DFT results

## OH-terminated amorphous SiO2 (4.1 OH nm⁻²), WF6 adsorbed on a full inhibitor layer of bis(dimethylamino)dimethylsilane (bound by SiMe2(NMe2)2 + H* → SiC4H12N* + C2H7N; 2.1 per nm²), cell footprint 1.45 nm², gas pressure set to 10 Pa
transition-state theory on rev-vdW-DF2//r2SCAN+rVV10 results
remark: not checked against measurements; one patch of a glass that a learned potential made; the slab has a lower form; with estimated vibrations
log10 of the equilibrium fractional coverage by the intact molecule at 400 °C, ignoring reactions: -9.8